Calculated properties

- CrAlO2Cl2 [Pmm2], Co_Cr center, substituted fraction x = 1/4: vdW-DF-C09 (remark: doubtful: it includes the strain energy of another functional's geometry) ΔE_sub 2.46 eV
- γ-gallium monoselenide: r2SCAN+rVV10 (remark: doubtful: it includes the strain energy of another functional's geometry) E_form -0.67 eV atom⁻¹ [expt.: GaSe (phase not stated): formation enthalpy -38.5 kcal/mol (298 K)]
- Sn2GeSi [P3m1], neutral H_i center, biaxially strained by -0.75% in the (0001) plane, cell of 36 atoms: PBE maximum host-atom displacement Δr_max 0.581 Å
- WMo2 [Fmmm], (001) face, 13.3 Å thick film: WC (remark: doubtful: it includes the strain energy of another functional's geometry) γ_surf 3.10 J m⁻²
- Ti3NbCN3 [R3m], Mn_Ti center (site 1 of 3), substituted fraction x = 1/12: HSEsol net spin magnetisation per cell 3.771 μB, maximum site-projected spin moment 3.833 μB
- NaCl-type mercury(II) sulfide: PBE (remark: doubtful) density of states N(E) averaged over approximately E_F ± 0.4 eV 0.332 states/eV per atom
- WMoO6 [Pm], isolated sheet, 2-layer-thick film: rVV10 cleaving energy 0.47 J m⁻²
- alpha-stannous selenide [Pnma], isolated sheet, 3-layer-thick film: rev-vdW-DF2 average nearest-neighbor distance ⟨d_NN⟩ 2.758 Å, thickness between the outermost atoms 14.58 Å, average interlayer spacing 5.822 Å